Crystal	Symmetry	Method	Result
Hf4InC2As	P-6m2, hexagonal	DFT (r2SCAN)	Hf–C nearest-neighbor distance 2.29 Å; Hf–As nearest-neighbor distance 2.72 Å; Hf–In nearest-neighbor distance 3.13 Å
K2Ag2HfS4	C222	r2SCAN+rVV10	a-axis hole effective mass 0.58 m_0; effective hole mass along the crystallographic c axis 0.64 m_0; hole mass along the b-axis 39 m_0
Ra2Cu2NpS5	C2/m, monoclinic	DFT (r2SCAN)	calculated energy band gap 0.69 eV
SrZn2Bi2	P-3m1, trigonal	r2SCAN+rVV10	imaginary part of the interband dielectric function at 0.5 eV 4.8; imaginary part of the interband dielectric function at 0.75 eV 3.2; imaginary part of the interband dielectric function at 1 eV 3.2; imaginary part of the interband dielectric function at 1.25 eV 5.7; imaginary part of the interband dielectric function at 1.5 eV 7.4; imaginary part of the interband dielectric function at 2 eV 12